| crystal | space group | case | method | remark | result |
|---|---|---|---|---|---|
| substitutional H on an O site in amorphous indium aluminum oxide (In/Al = 2/1) | - | charge 0, with H bonded to In at 1.91 Å, In at 1.96 Å, and 2.63 Å from the nearest O | DFT (r2SCAN) | a learned potential made the glass | QB(H) -0.45 e |
| LiTaO3 | R3c | cleavage through a sheet of interstitial H in the (01-12) plane, LiNbO3-type structure, 7.12 H per nm² or 2 per primitive cell of the plane, neutral cell, cut between atomic planes 1.03 Å apart, with Li outermost on one side and O on the other, with H in the crystal before cleaving | DFT (r2SCAN) | - | Bader charge on H (lower of 2 distinct values) -0.43 e; Bader charge on H (higher of 2 distinct values) 0.62 e; nearest H–O separation 0.994 angstrom; dilation normal to the plane of the sheet 0.19 angstrom; nearest H–Ta separation 1.719 angstrom |
| niobium disilicide | P6222 | hydrogen trapped by the niobium vacancy, H next to 2 Si and 1 Nb | DFT (r2SCAN) | - | q_Bader(H) -0.54 e; Bader atomic volume of hydrogen 5.2 Å3 |
| hydrogen-occupied oxygen vacancy (one H) in a-In-Sn-Zn-O, metal atomic ratio In:Sn:Zn = 4:1:1 | - | charge 0, with H bonded to In at 1.89 Å, In at 1.95 Å, and 2.72 Å from the nearest O | DFT (r2SCAN) | a learned potential made the glass | QB(H) -0.46 e |
| Rh | Fm-3m | cleavage through a sheet of interstitial H in the (111) plane, 31.98 H per nm² or 2 per primitive cell of the plane, neutral cell, cut between atomic planes 2.19 Å apart, with H in the crystal before cleaving | DFT (r2SCAN) | the guests' form in the crystal is probably only metastable | q_Bader(H) -0.08 e; nearest H–Rh separation 1.958 angstrom; dilation normal to the plane of the sheet 0.56 angstrom |